formula; space group; case; method; remark; result
Al₂PAs; R3m, no. 160; -; DFT (LDA); -; hole mass (harmonic mean over directions) 0.269 m_e
K2SnCl6; Fm-3m; +2.4% uniaxial strain along [110], other dimensions held; DFT (r2SCAN); doubtful; hole mass (harmonic mean over directions) 1.210 m_e
ZrSiO₄; F4̄3m, no. 216; -; DFT (PBE); doubtful; hole mass (harmonic mean over directions) 2.104 m_e
SnGeO₂; Cmc2₁, no. 36; -; rev-vdW-DF2; -; hole mass (harmonic mean over directions) 1.010 m_e
β-tridymite SiO2; P63/mmc; -3% biaxial strain in the (11-20) plane, other dimensions held; PBE+D4; doubtful; hole mass (harmonic mean over directions) 1.488 m_e
LaYO₃; P3m1, no. 156; +2.4% biaxial strain in (0001), no Poisson relaxation; PW91; doubtful; hole mass (harmonic mean over directions) 1.282 m_e
Mg₂SnGeN₄; Pc, no. 7; (001) biaxial strain, ε = +1%; DFT (PBEsol); -; "hole mass (harmonic mean over directions) 0.487 m_e; energy relative to the unstrained cell 1.826 meV/atom; mean in-plane stress, positive in tension 2.415 GPa"
CdMg₃O₄; Pm, no. 6; -; DFT (PBEsol); -; hole mass (harmonic mean over directions) 1.193 m_e
GeSi9; R3m; -; r²SCAN+rVV10; -; hole mass (harmonic mean over directions) 0.206 m_e
Ba₂LaNbO₆; C2/m, no. 12; (100) biaxial strain, ε = -3%; DFT (PBEsol); doubtful; hole mass (harmonic mean over directions) 3.382 m_e
CaScBiTe₂Se₂; P2/m, no. 10; in the unit cell of CaYScTe₂Se₂; optB88-vdW; -; hole mass (harmonic mean over directions) 0.451 m_e
CsRbClI; P4mm; -3.6% biaxial strain in the (001) plane, other dimensions held; optB88-vdW; doubtful; hole mass (harmonic mean over directions) 1.093 m_e
Mg₃ZnO₄; P3m1, no. 156; (112̄0) biaxial strain, ε = -1.5%; DFT (PBEsol); -; "hole mass (harmonic mean over directions) 1.037 m_e; energy relative to the unstrained cell 2.606 meV/atom; mean in-plane stress, positive in tension -2.132 GPa"
LiAg₃O₂; Ibam, no. 72; +1.12% shear deformation between [010] and [001]; DFT (PBEsol); -; "hole mass (harmonic mean over directions) 0.488 m_e; energy relative to the unstrained cell 0.136 meV/atom; shear stress 0.285 GPa"
HfZrSi₂O₈; Pmm2, no. 25; at a pressure of 7.5 GPa; DFT (PBEsol); -; hole mass (harmonic mean over directions) 1.141 m_e
Sn3GeO8; Immm; +0.5% biaxial strain in the (100) plane; DFT (PBEsol); -; "hole mass (harmonic mean over directions) 1.383 m_e; energy relative to the unstrained cell 0.414 meV/atom; mean in-plane stress, positive in tension 1.478 GPa"
Tl₂Ga₂SSe₃; P3m1, no. 156; -; r²SCAN+D3(BJ)-ATM; -; hole mass (harmonic mean over directions) 0.187 m_e
gamma-HMnO₂; -; -; PBE+U; -; "hole mass (harmonic mean over directions) 2.961 m_e; largest spin moment on one atom 3.861 μB"
MgZn₄O₅; P3m1, no. 156; under uniaxial strain of +3% in the [11̄00] direction; DFT (r2SCAN); -; hole mass (harmonic mean over directions) 0.869 m_e
ZrWO5; Pm; -1% biaxial strain in the (001) plane; DFT (PBEsol); -; "hole mass (harmonic mean over directions) 1.909 m_e; energy relative to the unstrained cell 3.060 meV/atom; mean in-plane stress, positive in tension -3.255 GPa"
PbSnS₂; R3m, no. 160; -; DFT (r2SCAN); -; hole mass (harmonic mean over directions) 0.422 m_e
ZnSn₃O₄; P4mm, no. 99; -; rVV10; -; hole mass (harmonic mean over directions) 0.903 m_e
Al7As2Sb5; R3m; -; DFT (LDA); -; hole mass (harmonic mean over directions) 0.207 m_e
YLuTa₂O₈; C2, no. 5; -; DFT (PBEsol); -; hole mass (harmonic mean over directions) 1.809 m_e
LiScBr₄; Cmmm, no. 65; -; DFT (LDA); -; hole mass (harmonic mean over directions) 1.174 m_e
ZrSn₄S₈Se₂; P3m1, no. 156; (0001) biaxial strain, ε = +1%; r²SCAN+rVV10; -; hole mass (harmonic mean over directions) 0.769 m_e
SnGe₅N₈; R3̄m, no. 166; (112̄0) biaxial strain, ε = -1.6%; DFT (PBEsol); doubtful; hole mass (harmonic mean over directions) 1.088 m_e
HfGeZrTiO₈; I4̄, no. 82; (001) biaxial strain, ε = +0.8%; DFT (PBEsol); -; "hole mass (harmonic mean over directions) 2.100 m_e; energy relative to the unstrained cell 1.790 meV/atom; mean in-plane stress, positive in tension 3.779 GPa"
normal spinel MgAl₂O₄; -; -; r²SCAN+D3(BJ); -; hole mass (harmonic mean over directions) 2.656 m_e
CuGaW₂O₈; P2, no. 3; -; RPBE; doubtful; hole mass (harmonic mean over directions) 3.442 m_e
In₃GaSe₃S; P3m1, no. 156; -; PBE+D3(BJ); -; hole mass (harmonic mean over directions) 0.154 m_e
La3AgGeS7; P63; -; DFT (PBE); -; hole mass (harmonic mean over directions) 1.108 m_e